Computed values

- α-cristobalite SiO₂(101) with 4.9 NH₂ per nm², etch step (*O)SiF3 + HCl(g) → *OH + SiClF3(g) (HCl breaking the last Si-O back bond; once the site has reacted with 2 HF), lateral cell size: 1.63 nm²: r²SCAN+rVV10 (remark: the surface is metastable, as it has a lower form) bond length d_O–H in the product for the bond formed in the reaction 0.97 Å